First-principles data

RuZnCd5 (Immm) was studied in r²SCAN, where its D(E) averaged from about 0.4 eV below to about 0.4 eV above EF equals 0.398 states/eV per atom.
A Hg-for-In substitution (site 2 of 3) in AlIn5P6 (Pmm2) (1 of 10 replaced) was studied in r²SCAN, where its substitution energy equals 1.85 eV.